DFT results

Within MACE-MPA-0 (machine-learned potential), a (001) slab of YSc4N5 [I4/m, tetragonal] (6.8 Å thick) is found to have a γ_surf of 1.2 J/m².
A (001) slab of Sc2Pt [Pnma, orthorhombic] (4.1 Å thick) was studied in PET-MAD-S 1.6 (machine-learned potential), where its γ_surf equals 1.2 J/m².
Within PET-OMat-S (machine-learned potential), a (001) slab of Cu5Zn2 [C2/m, monoclinic] (11.6 Å thick) is found to have a γ_surf of 1.5 J/m².
Within EAM (force field), a (001) slab of Co [Fm-3m, cubic] (8.7 Å thick) is found to have a γ_surf of 2.4 J/m². Measurements on Co (Fm-3m) find a mean surface energy of 2.282 J/m² (high temperature, near melting point).
A (10-11) slab of rhombohedral Sb (14.4 Å thick) was studied in PBE, where its γ_surf equals 0.3 J/m².
Within LDA, the (0001) surface of C40 NbSi2 [P6422] (6.6 Å film) (remark: doubtful: it includes the strain energy of another functional's geometry) is found to have a γ_surf of 2.6 J/m².
Within r2SCAN, the (11-20) surface of Li2BiNbO6 [R-3] (5.3 Å film) is found to have a γ_surf of 1.0 J/m².
Within r2SCAN, a (110) slab of LaPtGe [I41md, tetragonal] (6.1 Å thick) (remark: doubtful: it includes the strain energy of another functional's geometry) is found to have a γ_surf of 1.1 J/m².
Within PBE, a (110) slab of Sc2InN3 [I4/mmm, tetragonal] (4.6 Å thick) is found to have a γ_surf of 0.9 J/m².
Within MACE-MPA-0 (machine-learned potential), the (11-20) surface of CrNbC2 [P-6m2] (8.7 Å film) is found to have a γ_surf of 2.1 J/m².
A (010) slab of GeSi2N4 [P21/m, monoclinic] (7.4 Å thick) was studied in r2SCAN (remark: doubtful: it includes the strain energy of another functional's geometry), where its γ_surf equals 2.7 J/m².
The (010) surface of Sc2TiSiO7 [Cm] (13.0 Å film) was studied in PBE (remark: doubtful: it includes the strain energy of another functional's geometry), where its γ_surf equals 1.2 J/m².
A (101) slab of tetragonal Fe2B [I4/mcm, tetragonal] (4.8 Å thick) was studied in r2SCAN+rVV10 (remark: doubtful: it includes the strain energy of another functional's geometry), where its γ_surf equals 2.9 J/m².
A (11-20) slab of PtCoOSe [R3m, rhombohedral] (6.1 Å thick) was studied in PBE (remark: doubtful: it includes the strain energy of another functional's geometry), where its γ_surf equals 0.7 J/m².
A (100) slab of PtBi2 [I4/mmm, tetragonal] (8.5 Å thick) was studied in MACE-MPA-0 (machine-learned potential), where its γ_surf equals 0.5 J/m².
A (110) slab of RuIr [P4/mmm, tetragonal] (5.7 Å thick) was studied in PBE, where its γ_surf equals 3.1 J/m².
A (100) slab of beta-Ga2O3 [C2/m, monoclinic] (17.9 Å thick) was studied in PBE+D3 (remark: doubtful: it includes the strain energy of another functional's geometry), where its γ_surf equals 0.7 J/m².
Within PBEsol, a (110) slab of gupeiite (Fe3Si) (7.8 Å thick) is found to have a γ_surf of 2.6 J/m².
Within PBE, a (010) slab of TiSi [Cmmm, orthorhombic] (6.3 Å thick) is found to have a γ_surf of 1.1 J/m².
A (110) slab of orthorhombic tridymite (SiO2) [C2221, orthorhombic] (4.4 Å thick) was studied in PBEsol (remark: doubtful: it includes the strain energy of another functional's geometry), where its γ_surf equals 0.6 J/m². As measured, SiO2 (amorphous) has a mean surface energy of 0.259 J/m² (296 K, heat of solution).
Within PET-OMat-S (machine-learned potential), a (010) slab of TaPtAl2 [Pmc21, orthorhombic] (11.3 Å thick) is found to have a γ_surf of 2.1 J/m².
A (11-20) slab of Ge2SiC [P3m1, trigonal] (5.4 Å thick) was studied in PBE+D3(BJ) (remark: doubtful: it includes the strain energy of another functional's geometry), where its γ_surf equals 1.1 J/m².
A (11-20) slab of CuPt-ordered In0.5Ga0.5P [R3m, rhombohedral] (4.0 Å thick) was studied in PBE (remark: doubtful: it includes the strain energy of another functional's geometry), where its γ_surf equals 0.5 J/m².
Within PET-OMat-S (machine-learned potential), a (111) slab of L12 ScIn3 (12.9 Å thick) is found to have a γ_surf of 0.5 J/m².
Within PET-OMat-S (machine-learned potential), a (100) slab of AgCuAl [C2/m, monoclinic] (13.1 Å thick) is found to have a γ_surf of 1.1 J/m².
Within r2SCAN, a (100) slab of K2NiF4-type Rb2CdCl4 (10.4 Å thick) (remark: doubtful: it includes the strain energy of another functional's geometry) is found to have a γ_surf of 0.2 J/m².
Within EAM (force field), a (0001) slab of omega-phase Zr (8.4 Å thick) is found to have a γ_surf of 1.7 J/m². Measurements on Zr (α (hcp), P63/mmc) find a mean surface energy of 1.9 J/m².
A (111) slab of NiSi2 [Fm-3m, cubic] (15.6 Å thick) was studied in RPBE (remark: doubtful: it includes the strain energy of another functional's geometry), where its γ_surf equals 1.0 J/m².
A (001) slab of CaWO4 [I41/a, tetragonal] (5.8 Å thick) was studied in PET-OMAD-S (machine-learned potential), where its γ_surf equals 0.5 J/m².
A (11-20) slab of LaAlH6 [R-3m, rhombohedral] (6.4 Å thick) was studied in PET-OMAD-S (machine-learned potential), where its γ_surf equals 0.2 J/m².
A (10-10) slab of Mg5Pb [P-62m, hexagonal] (4.8 Å thick) was studied in PBEsol, where its γ_surf equals 0.8 J/m².
A (10-10) slab of WC [P63/mmc, hexagonal] (10.1 Å thick) was studied in PBE, where its γ_surf equals 2.5 J/m². As measured, WC (P-6m2) has a mean surface energy of 2.8 J/m².